| Formula | Space group | Method | Result |
|---|---|---|---|
| chalcopyrite cadmium silicon arsenide | I-42d | a calculation of effective masses (r2SCAN on HSE06's structure, without spin-orbit coupling) | depth of the highest opposite-spin valence state below the valence band maximum 0.00 eV; direction-averaged effective mass of electrons or holes, whichever is heavier (r2SCAN) 0.30 m_e |
| Li5Sc6Zn2Al5 | P4/mmm | PBEsol | net magnetic moment μ 0.00 μB/atom |